Simulation summary

[WC] Ta4CdRh11 (Amm2), close pair (remark: doubtful: it includes the strain energy of another functional's geometry): interaction energy of the pair (negative for attraction) = -0.186 eV
[r2SCAN+SOC] monoclinic CaNb11Au4 (No. 9), distant pair (remark: doubtful: it includes the strain energy of another functional's geometry): interaction energy of the pair (negative for attraction) = -0.013 eV
[r2SCAN+D4] triclinic Ba4Mg2AsO5 (No. 1), middle one of the dopant pairs (remark: doubtful: it includes the strain energy of another functional's geometry): interaction energy of the pair (negative for attraction) = -2.345 eV
[PET-MAD-S 1.6 (machine-learned potential)] orthorhombic Zr4IrPt7Ag4 (No. 71), middle one of the dopant pairs: interaction energy of the pair (negative for attraction) = 0.043 eV